(001)Si/Si4O5N2 structure, O atom (bonded to 2 Si at 1.62 Å with an angle of 175°; 4.9 Å from the defect's centre; 0.5 Å into the amorphous Si4O5N2 from the interface) at an O vacancy (charge 0; 4.7 Å into the amorphous Si4O5N2 from the interface) in a stack by PBEsol ΔSCF on HSE06 geometries (remark: atoms' shifts narrowly missed their lab check; one small model of the interface) → O 1s core-level shift relative to the same atom in the defect-free structure -0.08 eV, O 1s chemical shift due to initial-state effects, relative to the same atom in the defect-free system -0.06 eV, O 1s chemical shift due to final-state effects, relative to the same atom in the defect-free system -0.02 eV
C-type yttrium oxide, vacancy–Hf defect pair (VO–HfY), charge -1, on the Y site with 6 O at 2.25 to 2.33 Å, atom: O with 3 Y at 2.25 to 2.28 Å and 1 Hf at 2.39 Å, 2.4 Å from the defect by r2SCAN ΔSCF (remark: such values missed their lab check) → O 1s binding energy shift with respect to the pristine bulk -0.36 eV, initial-state component of the oxygen 1s XPS chemical shift, referenced to the defect-free host -0.16 eV, final-state relaxation contribution to the O 1s BE shift from the perfect-lattice value -0.20 eV
(001)Si/HfSiO4 structure, O atom (bonded to 1 Si at 1.75 Å and 2 Hf at 2.09 to 2.17 Å; 1.9 Å from the defect's centre; 1.2 Å into the amorphous HfSiO4 from the interface) at an O vacancy (charge +2; 2.8 Å into the amorphous HfSiO4 from the interface) in a stack by r2SCAN ΔSCF on HSE06 geometries (remark: atoms' shifts narrowly missed their lab check; one small model of the interface; a final state kept from drawing electrons into an empty level) → O 1s core-level shift relative to the same atom in the defect-free structure 1.71 eV
HfO2/SiO2 on s-Si0.75Ge0.25(001) (pseudomorphic to Si), O atom (bonded to 2 Si at 1.61 to 1.64 Å with an angle of 158°; 2.2 Å from the defect's centre; at the Si0.75Ge0.25/SiO2 interface at the channel's lower face) at a Si dangling bond (backed by two Ge and one O) with added S (charge -1; 0.9 Å into the amorphous SiO2 from the Si0.75Ge0.25/SiO2 interface at the channel's lower face) in a stack by r2SCAN ΔSCF on HSE06 geometries (remark: atoms' shifts narrowly missed their lab check; one small model of the interface; the alloy is an ordered stand-in) → E_B(O 1s) − mean E_B(O 1s, interior of defect-free a-SiO2 on the upper channel face) -1.73 eV
amorphous In-Zn oxide (In:Zn = 1:1), O atom (neighbours Zn at 2.03 Å (which has 4 O), In at 2.18 Å (4 O), In at 2.42 Å (5 O), In at 2.42 Å (6 O); 2.07 Å from the defect) at an O vacancy (charge +2; the missing O was bonded to 1 In and 2 Zn; nearest metals Zn at 2.0 Å, Zn at 2.1 Å, In at 2.2 Å, Zn at 3.4 Å and Zn at 3.6 Å) by HSE06 ΔSCF on r2SCAN geometries (remark: not checked against measurements; a learned potential made the glass; without the cell's charged background, about 0.2 eV higher per unit of positive charge) → E_B(O 1s) − ⟨E_B(O 1s, defect-free film)⟩ 0.23 eV
bare Si0.5Ge0.5(100) slab with surface dimers buckled in a p(2 × 2) pattern, O atom (bonded to O, and to Ge of the surface) of intact adsorbed O3, surface concentration Γ = 0.82 nm⁻² by r2SCAN ΔSCF on r2SCAN+rVV10 geometries (remark: not checked against measurements; one random arrangement of the alloy; at best metastable, as a reacted form is lower; less sure, as electrons probably drifted into a level that the hole pulls down) → ΔBE(O 1s) vs. O bonded to O in O3(g) -5.04 eV, O 1s binding-energy shift due to final-state effects (relative to O bonded to O in O3 gas) -3.60 eV
SiO2 on 4H-SiC(1-100), O atom (bonded to 1 C at 1.13 Å; bonded to the added C; 2.2 Å into the amorphous SiO2 from the interface) at interstitial C (charge +1; spin moment 1 μB; 1.1 Å into the amorphous SiO2 from the interface) in a stack by HSE06 ΔSCF (remark: atoms' shifts narrowly missed their lab check; one small model of the interface; the mean of any spin-split line; includes a wider rearrangement of the stack; atoms move off their sites) → O 1s BE shift (reference: mean peak position inside the amorphous SiO2, defect absent) 2.63 eV
monoclinic-phase HfO2(010) between two Pt(111) electrodes, O atom (bonded to 3 Hf at 1.98 to 2.17 Å; 3.7 Å from the defect's centre; 4.4 Å into the monoclinic HfO2(010) from the electrode's outer plane) at C on O's site (1.3 Å outside the electrode's outer plane) in a stack by LAK ΔSCF on r2SCAN geometries (remark: atoms' shifts narrowly missed their lab check; one small model of the interface; atoms move off their sites) → O 1s core-level shift relative to the same atom in the defect-free structure 0.32 eV